DFT results

HSE06@PBE gives ordered Mg₀.₅Cd₀.₅S (No. 156) a calculated min. direct gap of 2.833 eV. TPSS predicts that TiPt3Si3Ge (Pm) has an average DOS within approximately ±0.2 eV of the Fermi level of 0.551 states/eV per atom. PBEsol predicts that Ir₂LiTi (No. 225) has an average DOS within approximately ±0.2 eV of the Fermi level of 0.541 states/eV per atom and an avg. Fermi velocity v_F of 5.801 10⁵ m/s. PBEsol predicts that CGe₃Sn₄ (No. 215) (under uniaxial strain of +2.4% in the [111] direction) (remark: doubtful) has an average DOS within approximately ±0.2 eV of the Fermi level of 0.129 states/eV per atom.